Compound, System, Method, sum of C atomic spin populations [electrons], sum of Pt atomic spin populations [electrons], sum of Si atomic spin populations [electrons]
3C-SiC, "Pt atom occupying a Si lattice site, 3C, charge state -1, S = 3/2, approximately Td symmetry", HSE06, 1.53, 0.92, 0.54